Calculated properties

Crystal & Space group & Case & Functional & Remark & E_form [eV] \\
\hline
SrRh6GeAs3 & P-6m2 & neutral As vacancy, 33-atom cell, from the pure elements & HSE & doubtful: it includes the strain energy of another functional's geometry & 3.1 \\